K4P3I3 (Cm) by rev-vdW-DF2 => mean electron effective mass 1.03 m_e
Ni2PtRuSi4 (Pm, #6), +0.8% biaxial strain in the (001) plane by DFT (PBE) => volume 14 Å³/atom
Pt5Co3Al8 (Pmmm) by DFT (PBE) (remark: doubtful: it includes the strain energy of another functional's geometry) => formation energy -0.8 eV/atom
chalcopyrite AgGaS2 by HSE06@PBE => calculated band gap 2.0 eV; vs measured: band gap 2.7 eV
Mn2O7P2 (P21/c, #14), +1.6% biaxial strain in the (001) plane by DFT-LDA (remark: not the ground state) => hole mass (harmonic mean over directions) 1.615 m_e, largest spin moment on one atom 4.465 μB, energy relative to the unstrained cell 2.496 meV/atom, mean in-plane stress, positive in tension 2.451 GPa
MgMnB3O7 (Cmme) by r2SCAN meta-GGA => largest spin moment on one atom 3.760 μB
NbO4Ta (Pmn21, #31) by DFT (PBE) => volume 12 Å³/atom
GeMg2O6Sn (R3, #146) by SevenNet-l3i5+D3(BJ) (machine-learned potential) => shear modulus (Hill average) 95.08 GPa, Young's modulus (Hill average) 242.0 GPa, elastic constant C11 315.9 GPa, elastic constant C12 124.0 GPa, elastic constant C13 107.3 GPa, elastic constant C33 289.2 GPa
CdHgSeTe (P3m1, #156), -1% uniaxial strain along [0001] by PET-OMAD-S (machine-learned potential) => volume 31 Å³/atom
Ge2MoRu2Si4 (Cm, #8) by DFT (PBE) => formation energy -0.3 eV/atom
HgK4P2 (R-3m, #166) by DFT (PBEsol) (remark: doubtful) => mean electronic relative permittivity 4.972, long-wavelength refractive index (mean over directions) 2.230
GeSn3 (P-4m2, #115), -0.8% biaxial strain in the (001) plane by DFT (PBE) => calculated band gap 0.0 eV
C, two-dimensional (2D) nanosheet, -1.2% biaxial strain in its plane by SevenNet-0 (machine-learned potential) (remark: without LO-TO splitting) => highest zone-center phonon frequency 1444 cm-1
Mo3S6Se2Ta (Pm, #6), -1% biaxial strain in the (001) plane by PBE+D3(BJ) => longest distance from Ta to its first shell of neighbours 2.559 Å, strain normal to the (001) plane 0.335 %
Sr2Fe2As3 (C2/m) by DFT (PBE) => net magnetic moment 0.0 μB/atom
GaInP2 (P3m1, #156), -1.5% biaxial strain in the (0001) plane by r2SCAN meta-GGA => energy relative to the unstrained cell 5.507 meV/atom, mean in-plane stress, positive in tension -2.622 GPa